At the r2SCAN+rVV10//rev-vdW-DF2 level, CH2CO adsorbed on Ir(111) (remark: the same calculation in rev-vdW-DF2 missed its lab check) shows a surface binding energy of the adsorbate, Eb (negative if bound) of -2.18 eV and a ΔEf (vs. CH4(g), H2O(g), H2(g)) of 2.11 eV. At the HSE06-D3//r2SCAN+rVV10 level, XeF2 adsorbed on F-terminated Si(100)-(2×1) with one F per dimer atom (molecularly adsorbed at 0.85 per nm²) (remark: not checked against measurements; at best metastable, as a reacted form is lower in r2SCAN+rVV10) shows an adsorption energy, negative when adsorption is favourable of -0.61 eV. At the ωB97M-V//r2SCAN+rVV10 level, SiMe3(NEt2) adsorbed on α-cristobalite SiO2(101) with 2.4 OSiMe3 and 2.4 OH per nm² (molecularly adsorbed at 0.61 per nm²) (remark: not checked against measurements; one of several forms of this termination) shows an adsorption energy, negative when adsorption is favourable of -0.64 eV. According to rev-vdW-DF2, HF(ads) on clean W(110) (molecularly adsorbed at 0.88 per nm²) (remark: the same calculation in r2SCAN+rVV10 missed its lab check; at best metastable, as a reacted form is lower in r2SCAN+rVV10) has an adsorption energy, negative when adsorption is favourable of -0.31 eV. According to HSE06-D3//r2SCAN+rVV10, the TiCl4/GaP(110) adsorption system with a bare substrate (molecularly adsorbed at 0.80 per nm²) (remark: the same calculation in r2SCAN+rVV10 missed its lab check) has an adsorption energy, negative when adsorption is favourable of -1.42 eV. At the rev-vdW-DF2 level, SiH3I adsorbed on the (10-12) facet of NbSi2 with Si as the terminating layer (remark: this method missed its lab check; some starts fell apart, so it may be short-lived) shows a surface binding energy of the adsorbate, Eb (negative if bound) of -0.51 eV and a ΔEf (vs. SiH4(g), HI(g), H2(g)) of -1.17 eV. At the r2SCAN+rVV10 level, Hf(OMe)4 adsorbed on amorphous Al2O3 with 7.2 OH per nm² (molecularly adsorbed at 0.90 per nm²) (remark: not checked against measurements; partly dissociated, with a bond stretched by over 18%; one small patch, and a learned potential made the glass; counts from the monomer, though the vapour can be largely dimers; the surface is metastable, as it has a lower form; a bond of the surface opens) shows an adsorption energy, negative when adsorption is favourable of -2.99 eV. At the RPBE//rev-vdW-DF2 level, H2 adsorbed on Ru(0001) with a precoverage of 3.9 C2H5 nm⁻² (1.02 nm² surface supercell) (remark: the same calculation in rev-vdW-DF2 missed its lab check on clean surfaces; an adsorbed state may be short-lived) shows a surface binding energy of the adsorbate, Eb (negative if bound) of -0.21 eV. At the vdW-DF2 level, MoF6(ads) on clean Mo(110) (molecularly adsorbed at 0.89 per nm²) (remark: the same calculation in r2SCAN+rVV10 missed its lab check; at best metastable, as a reacted form is lower in r2SCAN+rVV10) shows an adsorption energy, negative when adsorption is favourable of -2.96 eV. At the rev-vdW-DF2//r2SCAN+rVV10 level, Zr(NEtMe)4 adsorbed on amorphous Si3N4 with 4.3 NH2 and 4.3 NH per nm² (molecularly adsorbed at 0.43 per nm²) (remark: not checked against measurements; one small patch, and a learned potential made the glass; the surface is metastable, as it has a lower form; a bond of the surface opens) shows an adsorption energy, negative when adsorption is favourable of -1.49 eV. At the rev-vdW-DF2//r2SCAN+rVV10 level, adsorbed TiCl4 on a bare monoclinic HfO2 (-111) surface (molecularly adsorbed at 0.76 per nm²) (remark: not checked against measurements) shows an adsorption energy, negative when adsorption is favourable of -2.56 eV. At the HSE06-D3//r2SCAN+rVV10 level, Ta(NMe2)5 adsorbed on a free monolayer of MoS2 (coverage 0.72 per nm², intact) (remark: not checked against measurements) shows an adsorption energy, negative when adsorption is favourable of -1.14 eV.